Relaxed structures from a DFT study of an Al vacancy near the interface of pseudomorphic Al0.5Ga0.5N on GaN(0001)

They can include metastable forms and reference structures, such as a clean host or a free molecule. Learned potentials proposed many of the starting structures, and made any amorphous part.

A periodic cell (Al79Ga240N320, charge -2, net moment 1 μB), relaxed in HSE06:
639
Lattice="12.7344 11.0283 0 -12.7344 11.0283 0 0 0 25.6158" pbc="T T T"
N 0.003 1.84 0.708
N -4.779 4.595 0.681
N -1.592 4.599 0.725
N 1.589 4.598 0.683
N 4.779 4.599 0.73
N -6.369 7.351 0.683
N -3.182 7.355 0.728
N -0.003 7.354 0.684
N 3.186 7.356 0.729
N 6.365 7.353 0.683
N -11.14 10.112 0.707
N -7.959 10.107 0.683
N -4.773 10.111 0.729
N -1.594 10.11 0.684
N 1.593 10.112 0.729
N 4.773 10.109 0.683
N 7.96 10.111 0.726
N 11.139 10.108 0.677
N -9.554 12.865 0.667
N -6.363 12.87 0.73
N -3.185 12.866 0.685
N 0.002 12.868 0.729
N 3.181 12.865 0.683
N 6.368 12.868 0.727
N 9.547 12.867 0.679
N -4.776 15.624 0.683
N -1.59 15.624 0.727
N 1.589 15.621 0.681
N 4.777 15.624 0.727
N -3.182 18.382 0.725
N -0.002 18.377 0.679
N 3.185 18.379 0.725
Ga -3.189 3.673 1.329
Ga 0.004 3.675 1.335
Ga 3.178 3.671 1.323
Ga -4.781 6.43 1.332
Ga -1.587 6.436 1.345
Ga 1.586 6.431 1.333
Ga 4.78 6.437 1.347
Ga -9.55 9.195 1.334
Ga -6.373 9.188 1.332
Ga -3.179 9.194 1.347
Ga -0.005 9.188 1.335
Ga 3.188 9.194 1.348
Ga 6.363 9.189 1.333
Ga 9.557 9.195 1.342
Ga -7.968 11.946 1.323
Ga -1.597 11.946 1.335
Ga 4.771 11.946 1.333
Ga 11.141 11.946 1.318
Ga -11.139 11.95 1.329
Ga -4.771 11.951 1.348
Ga 1.597 11.951 1.348
Ga 7.965 11.951 1.344
Ga -6.362 14.709 1.347
Ga -3.188 14.703 1.333
Ga 0.005 14.709 1.347
Ga 3.178 14.703 1.333
Ga 6.372 14.708 1.345
Ga -4.78 17.46 1.332
Ga -1.586 17.466 1.343
Ga 1.586 17.459 1.329
Ga 4.779 17.465 1.344
Ga -0.002 20.219 1.318
N -3.187 3.676 3.292
N 0.001 3.677 3.295
N 3.181 3.675 3.289
N -4.778 6.432 3.294
N -1.591 6.436 3.302
N 1.589 6.434 3.295
N 4.777 6.436 3.304
N -9.55 9.191 3.295
N -6.369 9.189 3.295
N -3.182 9.192 3.304
N -0.002 9.191 3.297
N 3.185 9.193 3.305
N 6.364 9.19 3.295
N 9.551 9.192 3.3
N -11.141 11.949 3.291
N -7.962 11.947 3.289
N -4.773 11.949 3.304
N -1.594 11.947 3.297
N 1.593 11.949 3.305
N 4.773 11.947 3.296
N 7.96 11.949 3.301
N 11.14 11.947 3.285
N -6.365 14.707 3.304
N -3.186 14.704 3.296
N 0.001 14.706 3.304
N 3.181 14.703 3.295
N 6.368 14.706 3.303
N -4.778 17.461 3.295
N -1.591 17.463 3.301
N 1.589 17.46 3.292
N 4.777 17.462 3.302
N -0.002 20.218 3.285
Ga -0.001 1.837 3.921
Ga -4.775 4.596 3.932
Ga -1.593 4.594 3.925
Ga 1.592 4.594 3.927
Ga 4.772 4.594 3.927
Ga -6.367 7.353 3.932
Ga -3.185 7.352 3.93
Ga 0 7.353 3.933
Ga 3.182 7.352 3.93
Ga 6.368 7.354 3.934
Ga -11.145 10.11 3.92
Ga -7.961 10.111 3.927
Ga -4.777 10.109 3.93
Ga -1.592 10.11 3.936
Ga 1.59 10.11 3.932
Ga 4.776 10.111 3.935
Ga 7.958 10.11 3.928
Ga 11.145 10.111 3.925
Ga -9.552 12.866 3.925
Ga -6.371 12.866 3.928
Ga -3.184 12.868 3.935
Ga -0.002 12.867 3.932
Ga 3.184 12.868 3.935
Ga 6.366 12.866 3.93
Ga 9.553 12.867 3.928
Ga -4.775 15.625 3.934
Ga -1.593 15.624 3.93
Ga 1.592 15.625 3.933
Ga 4.774 15.624 3.93
Ga -3.185 18.381 3.928
Ga 0.001 18.383 3.928
Ga 3.182 18.382 3.925
N -0.001 1.838 5.88
N -4.777 4.595 5.89
N -1.593 4.595 5.885
N 1.591 4.596 5.886
N 4.773 4.596 5.887
N -6.368 7.352 5.889
N -3.185 7.352 5.889
N -0.001 7.354 5.89
N 3.182 7.353 5.889
N 6.367 7.353 5.891
N -11.144 10.109 5.88
N -7.96 10.11 5.886
N -4.776 10.109 5.889
N -1.593 10.11 5.893
N 1.59 10.11 5.891
N 4.774 10.11 5.892
N 7.957 10.109 5.887
N 11.142 10.109 5.883
N -9.552 12.866 5.884
N -6.369 12.866 5.887
N -3.184 12.867 5.893
N -0.001 12.867 5.892
N 3.183 12.867 5.893
N 6.366 12.866 5.889
N 9.55 12.866 5.885
N -4.776 15.624 5.891
N -1.593 15.623 5.89
N 1.591 15.623 5.891
N 4.774 15.623 5.889
N -3.185 18.38 5.887
N -0.001 18.38 5.886
N 3.182 18.38 5.885
Ga -3.184 3.676 6.522
Ga -0.002 3.674 6.52
Ga 3.182 3.675 6.521
Ga -4.776 6.433 6.526
Ga -1.594 6.432 6.524
Ga 1.591 6.433 6.523
Ga 4.774 6.433 6.524
Ga -9.554 9.191 6.52
Ga -6.369 9.19 6.523
Ga -3.186 9.19 6.526
Ga -0.001 9.19 6.527
Ga 3.182 9.19 6.527
Ga 6.367 9.191 6.526
Ga 9.55 9.191 6.522
Ga -11.145 11.947 6.519
Ga -7.962 11.948 6.521
Ga -4.778 11.947 6.525
Ga -1.593 11.948 6.528
Ga 1.59 11.948 6.528
Ga 4.775 11.948 6.527
Ga 7.959 11.947 6.524
Ga 11.143 11.947 6.52
Ga -6.369 14.704 6.523
Ga -3.184 14.706 6.527
Ga -0.001 14.706 6.527
Ga 3.183 14.706 6.527
Ga 6.366 14.705 6.526
Ga -4.776 17.462 6.526
Ga -1.593 17.463 6.524
Ga 1.591 17.463 6.523
Ga 4.773 17.462 6.524
Ga 0 20.22 6.52
N -3.185 3.676 8.476
N -0.003 3.675 8.476
N 3.182 3.675 8.476
N -4.776 6.432 8.481
N -1.594 6.433 8.481
N 1.59 6.435 8.477
N 4.773 6.434 8.482
N -9.554 9.189 8.476
N -6.367 9.189 8.477
N -3.185 9.19 8.484
N -0.002 9.191 8.483
N 3.181 9.191 8.485
N 6.365 9.191 8.481
N 9.547 9.189 8.477
N -11.145 11.946 8.474
N -7.961 11.948 8.476
N -4.777 11.947 8.482
N -1.593 11.948 8.483
N 1.59 11.948 8.486
N 4.774 11.948 8.483
N 7.957 11.947 8.48
N 11.141 11.947 8.472
N -6.369 14.705 8.48
N -3.185 14.705 8.483
N -0.002 14.705 8.485
N 3.182 14.705 8.483
N 6.366 14.704 8.484
N -4.777 17.461 8.481
N -1.594 17.461 8.481
N 1.59 17.461 8.476
N 4.774 17.461 8.481
N -0.001 20.218 8.472
Ga -0.003 1.835 9.119
Ga -4.774 4.594 9.12
Ga -1.595 4.593 9.119
Ga 1.589 4.595 9.111
Ga 4.772 4.594 9.117
Ga -6.368 7.352 9.118
Ga -3.186 7.35 9.122
Ga -0.001 7.351 9.118
Ga 3.18 7.351 9.121
Ga 6.366 7.353 9.119
Ga -11.147 10.109 9.119
Ga -7.961 10.108 9.111
Ga -4.78 10.108 9.121
Ga -1.593 10.11 9.119
Ga 1.589 10.109 9.122
Ga 4.776 10.11 9.119
Ga 7.958 10.109 9.12
Ga 11.143 10.11 9.114
Ga -9.556 12.864 9.117
Ga -6.372 12.866 9.117
Ga -3.186 12.867 9.119
Ga -0.003 12.867 9.123
Ga 3.184 12.868 9.12
Ga 6.366 12.866 9.122
Ga 9.552 12.866 9.117
Ga -4.777 15.624 9.119
Ga -1.595 15.625 9.122
Ga 1.591 15.627 9.12
Ga 4.774 15.624 9.123
Ga -3.186 18.381 9.121
Ga 0 18.383 9.117
Ga 3.18 18.38 9.119
N -0.006 1.835 11.068
N -4.773 4.595 11.073
N -1.598 4.594 11.07
N 1.591 4.6 11.058
N 4.772 4.595 11.073
N -6.366 7.351 11.071
N -3.188 7.351 11.078
N -0.001 7.354 11.071
N 3.178 7.351 11.078
N 6.367 7.354 11.073
N -11.148 10.106 11.068
N -7.956 10.107 11.059
N -4.78 10.107 11.077
N -1.592 10.111 11.074
N 1.587 10.109 11.08
N 4.775 10.111 11.074
N 7.954 10.107 11.076
N 11.14 10.108 11.057
N -9.554 12.865 11.069
N -6.37 12.866 11.073
N -3.184 12.867 11.074
N -0.005 12.866 11.08
N 3.184 12.868 11.075
N 6.363 12.864 11.078
N 9.55 12.868 11.065
N -4.777 15.624 11.074
N -1.598 15.621 11.079
N 1.592 15.626 11.074
N 4.772 15.621 11.079
N -3.189 18.378 11.076
N 0 18.379 11.065
N 3.179 18.376 11.071
Ga -3.183 3.671 11.726
Ga 0 3.674 11.71
Ga 3.174 3.677 11.707
Ga -4.779 6.429 11.722
Ga -1.592 6.429 11.712
Ga 1.585 6.429 11.72
Ga 4.774 6.433 11.709
Ga -9.553 9.192 11.71
Ga -6.375 9.187 11.72
Ga -3.185 9.19 11.71
Ga -0.005 9.188 11.72
Ga 3.184 9.191 11.71
Ga 6.365 9.19 11.721
Ga 9.555 9.193 11.71
Ga -11.154 11.941 11.724
Ga -7.963 11.939 11.707
Ga -4.778 11.947 11.709
Ga -1.597 11.947 11.72
Ga 1.592 11.95 11.71
Ga 4.773 11.947 11.722
Ga 7.964 11.949 11.711
Ga 11.139 11.942 11.725
Ga -6.371 14.704 11.711
Ga -3.189 14.704 11.722
Ga 0 14.709 11.711
Ga 3.18 14.706 11.722
Ga 6.37 14.705 11.711
Ga -4.779 17.461 11.722
Ga -1.59 17.466 11.711
Ga 1.587 17.466 11.726
Ga 4.773 17.464 11.712
Ga -0.006 20.219 11.725
N 0.034 3.708 13.638
N -9.507 9.203 13.638
N -3.211 3.656 13.686
N 3.148 3.667 13.664
N -4.804 6.413 13.685
N 1.56 6.423 13.684
N -1.563 6.455 13.659
N 4.802 6.452 13.661
N -6.394 9.169 13.684
N -3.154 9.21 13.661
N -0.033 9.177 13.685
N 3.211 9.21 13.662
N 6.332 9.172 13.685
N 9.572 9.202 13.659
N -7.985 11.922 13.664
N -1.624 11.932 13.686
N 4.741 11.93 13.685
N 11.099 11.917 13.663
N -11.121 11.96 13.665
N -4.748 11.964 13.661
N 1.62 11.967 13.662
N 7.985 11.963 13.658
N -6.344 14.719 13.664
N -3.22 14.686 13.686
N 0.028 14.724 13.663
N 3.152 14.688 13.686
N 6.399 14.719 13.662
N -4.812 17.441 13.686
N 1.56 17.447 13.686
N -1.566 17.476 13.659
N 4.808 17.475 13.659
N -0.048 20.195 13.663
Al -9.568 12.857 14.21
Ga -0.003 1.838 14.348
Al -4.771 4.589 14.273
Ga -1.578 4.588 14.297
Al 1.58 4.591 14.267
Ga 4.765 4.594 14.286
Al -6.369 7.347 14.271
Ga -3.18 7.352 14.284
Al -0.006 7.352 14.269
Ga 3.181 7.353 14.284
Al 6.362 7.351 14.269
Ga -11.144 10.106 14.348
Al -7.969 10.101 14.267
Ga -4.778 10.109 14.284
Al -1.596 10.11 14.27
Ga 1.592 10.112 14.283
Al 4.772 10.109 14.27
Ga 7.963 10.111 14.285
Al 11.144 10.11 14.272
Ga -6.376 12.861 14.286
Al -3.19 12.865 14.269
Ga 0 12.872 14.283
Al 3.181 12.868 14.27
Ga 6.373 12.865 14.285
Al 9.56 12.857 14.283
Al -4.785 15.621 14.271
Ga -1.593 15.629 14.286
Al 1.589 15.63 14.273
Ga 4.78 15.626 14.285
Ga -3.182 18.383 14.285
Al -0.004 18.392 14.283
Ga 3.185 18.396 14.297
N -9.311 13.006 16.071
N -0.185 1.996 16.182
N -4.811 4.576 16.167
N 1.55 4.595 16.163
N 4.805 4.63 16.242
N -1.592 4.672 16.244
N -6.392 7.324 16.166
N -0.037 7.349 16.166
N 6.331 7.337 16.164
N -3.164 7.388 16.241
N 3.208 7.376 16.242
N -11.099 9.869 16.182
N -7.983 10.075 16.163
N -4.749 10.127 16.241
N -1.626 10.096 16.166
N 1.618 10.131 16.241
N 4.738 10.09 16.165
N 7.979 10.12 16.241
N 11.098 10.083 16.16
N -3.216 12.844 16.164
N 3.145 12.846 16.165
N 9.468 12.844 16.167
N -6.325 12.879 16.242
N 0.026 12.882 16.241
N 6.381 12.874 16.242
N -4.816 15.602 16.166
N -1.576 15.625 16.242
N 1.557 15.597 16.166
N 4.813 15.619 16.241
N -0.062 18.317 16.167
N 3.248 18.34 16.244
N -3.166 18.39 16.242
Ga -3.179 3.659 16.799
Al -0.027 3.677 16.802
Ga 3.147 3.718 16.845
Ga -4.78 6.423 16.809
Ga 1.572 6.432 16.811
Al 4.779 6.446 16.807
Al -1.598 6.459 16.81
Al -9.564 9.166 16.802
Ga -6.38 9.174 16.811
Al -3.184 9.201 16.807
Ga -0.011 9.191 16.81
Al 3.186 9.196 16.805
Ga 6.358 9.187 16.809
Al 9.565 9.197 16.803
Ga -7.943 11.896 16.845
Al -4.767 11.948 16.807
Ga -1.602 11.945 16.809
Ga 4.76 11.942 16.809
Al 7.956 11.947 16.807
Al 1.595 11.953 16.805
Ga 11.161 11.956 16.798
Al -6.373 14.704 16.807
Ga -3.201 14.695 16.81
Al 0.003 14.71 16.804
Ga 3.173 14.701 16.807
Al 6.379 14.697 16.805
Al 4.794 17.441 16.81
Ga -4.789 17.456 16.809
Al -1.595 17.455 16.807
Ga 1.579 17.471 16.798
Ga 0.017 20.228 16.798
N 0.026 3.721 18.706
N -1.562 6.469 18.707
N 4.808 6.46 18.702
N -9.5 9.19 18.706
N -3.15 9.216 18.703
N 3.215 9.213 18.701
N 9.579 9.206 18.702
N -4.738 11.967 18.703
N 1.624 11.969 18.7
N 7.983 11.963 18.704
N -6.336 14.725 18.703
N 0.031 14.722 18.7
N 6.403 14.718 18.702
N -1.566 17.472 18.704
N 4.819 17.468 18.706
N -3.216 3.659 18.767
N 3.153 3.674 18.785
N -4.804 6.415 18.771
N 1.558 6.423 18.773
N -6.395 9.168 18.773
N -0.033 9.179 18.771
N 6.331 9.173 18.77
N -7.978 11.924 18.785
N -1.623 11.931 18.77
N 4.738 11.928 18.771
N 11.097 11.925 18.77
N -3.22 14.683 18.771
N 3.151 14.684 18.77
N -4.812 17.442 18.77
N 1.56 17.439 18.767
N -0.043 20.189 18.77
N -11.092 11.977 18.994
Ga 0.031 1.829 19.286
Al -4.776 4.588 19.332
Ga -1.583 4.6 19.332
Al 1.575 4.589 19.343
Ga 4.781 4.604 19.343
Al -6.372 7.346 19.338
Ga -3.178 7.361 19.339
Al -0.008 7.352 19.339
Ga 3.188 7.358 19.338
Al 6.36 7.352 19.337
Ga -11.135 10.141 19.286
Al -7.975 10.099 19.343
Ga -4.772 10.115 19.339
Al -1.599 10.109 19.338
Ga 1.599 10.117 19.337
Al 4.769 10.107 19.336
Ga 7.971 10.114 19.335
Al 11.147 10.111 19.325
Ga -6.36 12.87 19.343
Al -3.191 12.863 19.338
Ga 0.007 12.874 19.337
Al 3.176 12.864 19.336
Ga 6.376 12.868 19.337
Al 9.552 12.859 19.327
Al -4.785 15.62 19.336
Ga -1.587 15.628 19.337
Al 1.585 15.625 19.331
Ga 4.787 15.623 19.337
Ga -3.175 18.387 19.334
Al -0.007 18.384 19.326
Ga 3.192 18.385 19.332
Al -9.568 12.857 19.36
N -4.813 4.576 21.23
N 1.558 4.582 21.24
N -6.4 7.331 21.233
N -0.035 7.338 21.234
N 6.334 7.337 21.232
N -7.989 10.088 21.24
N -1.627 10.092 21.233
N 4.739 10.091 21.232
N 11.104 10.088 21.229
N -3.214 12.846 21.233
N 3.147 12.845 21.231
N 9.504 12.849 21.228
N -4.808 15.605 21.232
N 1.556 15.599 21.229
N -0.039 18.349 21.227
N -0.005 1.88 21.314
N -1.57 4.626 21.302
N 4.816 4.627 21.305
N -3.156 7.376 21.303
N 3.214 7.375 21.302
N -11.11 10.085 21.314
N -4.744 10.129 21.303
N 1.622 10.129 21.301
N 7.987 10.127 21.301
N -9.529 12.88 21.272
N -6.321 12.888 21.306
N 0.031 12.883 21.301
N 6.393 12.883 21.302
N -1.563 15.636 21.302
N 4.807 15.635 21.302
N -3.155 18.397 21.301
N 3.219 18.385 21.302
Al -11.137 11.951 21.746
Ga -3.192 3.669 21.858
Al -0.003 3.678 21.862
Ga 3.182 3.681 21.875
Ga -4.785 6.426 21.864
Al -1.589 6.439 21.866
Ga 1.581 6.428 21.866
Al 4.783 6.443 21.868
Al -9.552 9.188 21.862
Ga -6.379 9.184 21.865
Al -3.18 9.196 21.868
Ga -0.01 9.186 21.866
Al 3.189 9.195 21.867
Ga 6.359 9.188 21.864
Al 9.561 9.196 21.861
Ga -7.957 11.945 21.875
Ga -1.6 11.943 21.866
Ga 4.765 11.943 21.864
Ga 11.136 11.948 21.851
Al -4.766 11.952 21.869
Al 1.597 11.952 21.867
Al 7.965 11.952 21.863
Al -6.361 14.71 21.868
Ga -3.194 14.699 21.865
Al 0.006 14.709 21.865
Ga 3.173 14.7 21.863
Al 6.374 14.706 21.865
Ga -4.784 17.458 21.863
Al -1.586 17.464 21.862
Ga 1.581 17.458 21.857
Al 4.781 17.461 21.865
Ga -0.003 20.212 21.851
N -11.105 11.97 23.714
N -3.218 3.658 23.824
N 0.035 3.708 23.766
N 3.152 3.67 23.837
N -4.808 6.413 23.827
N 1.558 6.421 23.829
N -1.557 6.459 23.765
N 4.811 6.459 23.766
N -9.507 9.205 23.766
N -6.396 9.169 23.828
N -3.147 9.213 23.766
N -0.034 9.175 23.828
N 3.218 9.214 23.765
N 6.332 9.173 23.826
N 9.583 9.209 23.762
N -7.981 11.925 23.837
N -1.624 11.929 23.828
N 4.74 11.929 23.827
N 11.102 11.926 23.824
N -4.736 11.968 23.767
N 1.627 11.969 23.765
N 7.992 11.968 23.763
N -6.331 14.727 23.767
N -3.218 14.685 23.827
N 0.035 14.724 23.763
N 3.149 14.684 23.826
N 6.403 14.724 23.764
N -4.81 17.443 23.826
N 1.558 17.44 23.823
N -1.558 17.48 23.762
N 4.813 17.479 23.764
N -0.039 20.195 23.824
Ga 0.015 1.836 24.351
Al -4.777 4.592 24.395
Ga -1.586 4.598 24.384
Al 1.587 4.597 24.397
Ga 4.781 4.601 24.391
Al -6.37 7.349 24.397
Ga -3.178 7.356 24.388
Al -0.004 7.353 24.398
Ga 3.189 7.358 24.389
Al 6.364 7.353 24.398
Ga -11.138 10.125 24.351
Al -7.961 10.105 24.396
Ga -4.77 10.113 24.39
Al -1.595 10.109 24.399
Ga 1.597 10.114 24.39
Al 4.772 10.109 24.398
Ga 7.966 10.114 24.385
Al 11.14 10.108 24.388
Al -9.562 12.861 24.369
Ga -6.361 12.87 24.391
Al -3.186 12.866 24.4
Ga 0.006 12.871 24.39
Al 3.18 12.866 24.398
Ga 6.374 12.869 24.387
Al 9.55 12.864 24.391
Al -4.779 15.623 24.398
Ga -1.587 15.628 24.387
Al 1.588 15.624 24.395
Ga 4.782 15.626 24.387
Ga -3.178 18.385 24.385
Al -0.003 18.382 24.391
Ga 3.189 18.384 24.384
